DFT results

GaInCaO4 (Pnma)
functional: HSE06
calculated band gap: 4.00 eV

Mg14Sb9 (R-3m)
functional: r2SCAN+rVV10
magnetic moment: 0.00 μB per atom

(11-20) AlNiGd3O7 surface (P63)
functional: r2SCAN
adsorption energy of C by r2SCAN: 4.91 eV
adsorption energy of H2O by r2SCAN: -1.44 eV
adsorption energy of C less that of H2O by r2SCAN: 6.36 eV

Cs2Hf4Ta2N9 (C2/m)
functional: r2SCAN+rVV10
shear modulus: 56 GPa
Young's modulus: 145 GPa

Ba2BeSiO2N2 (Pmna)
functional: HSE06
calculated least direct gap: 4.38 eV

Ag2Mg7SnTe10 (P2), (201) surface
functional: r2SCAN+rVV10
remark: may be polar
surface energy: 0.51 J/m²

Ti2In2O7 (Fd-3m)
functional: r2SCAN
volume: 11.2 Å³ per atom

BeCu2GeS4 (I-4)
functional: r2SCAN
bulk modulus: 89 GPa

TiPtS4 (P-3m1)
functional: r2SCAN+rVV10
density: 5.32 g/cm³
energy above competing phases: 8 meV/atom
cohesive energy: 4.84 eV/atom

Li2AlB2 (Cmmm)
functional: r2SCAN
density: 1.77 g/cm³
cohesive energy: 3.88 eV/atom
states at Fermi level: 0.238 per eV per atom

(10-1) Mg3Sc4Si2 surface (P2/m)
functional: r2SCAN
work function: 3.49 eV

K4AlSe3 (C2/m)
functional: r2SCAN+rVV10
formation energy: -1.24 eV per atom

V2Mn3Co (P4/mmm)
functional: r2SCAN
formation energy: -0.19 eV per atom

CaLa2O2 (I4/mmm)
functional: r2SCAN
density: 3.82 g/cm³
energy above competing phases: 87 meV/atom
cohesive energy: 5.55 eV/atom
states at Fermi level: 0.53 per eV per atom

Nb2YC3 (P-3m1)
functional: r2SCAN
volume: 12.5 Å³ per atom

Sc6WN8 (Fm-3m)
functional: HSE06
calculated least direct gap: 1.35 eV

(110) GaAgSc2 surface (Fm-3m)
functional: r2SCAN
work function: 3.90 eV

Sn2Pt9Ta (P63/mmc)
functional: r2SCAN
density: 18.69 g/cm³
energy above competing phases: 45 meV/atom
cohesive energy: 5.94 eV/atom
states at Fermi level: 0.58 per eV per atom

chalcopyrite-type BeSiP2
functional: HSE06
calculated least direct gap: 1.87 eV

Ga2Mg3BaGe2O10Cl2 (P21/m)
functional: HSE06
calculated least direct gap: 5.63 eV
density: 4.36 g/cm³
energy above competing phases: 32 meV/atom

Al2Mg2Ba2Li2GeSiN8 (C2)
functional: DD-r2SCANH with spin-orbit coupling
calculated band gap: 4.22 eV

SrBePO5H (P21/c)
functional: HSE06
volume: 11.0 Å³ per atom

TaW2CoB3 (Cmcm)
functional: r2SCAN
formation energy: -0.54 eV per atom

NbNiBa2O6 (P63/mmc)
functional: r2SCAN+U
density: 6.53 g/cm³
energy above competing phases: 19 meV/atom